tungsten substituted for silicon at the (103)[010] symmetrical tilt grain boundary in C11b-structured WSi₂, one antisite atom per 1.00 nm²
functional: RPBE
remark: not checked against measurements
minimum segregation energy over all sites, relative to a substitutional site in bulk WSi₂ (negative if bound): -1.70 eV

Ni substituting for W at the coincidence interface of tetragonal WSi₂(110) with Ti-terminated TiN(111), one solute atom per 0.71 nm², matched at 4:9 surface cells, rotated by 0.2°, TiN strained by 1.2% and 0.4%
functional: r2SCAN meta-GGA
remark: not checked against measurements; an idealized interface, with no sites tried inside the TiN
minimum segregation energy over all sites, relative to a substitutional site in bulk WSi₂ (negative if bound): -2.40 eV